Computed values

compound; system; theory; remark; segregation energy from a substitutional site in bulk Ir (negative if bound) [eV]
W at the Σ11 (113)[1-10] symmetric tilt grain boundary in fcc Ir; substituting on the most open Ir site, one solute atom per 0.86 nm²; r²SCAN; this method missed its lab check; 0.09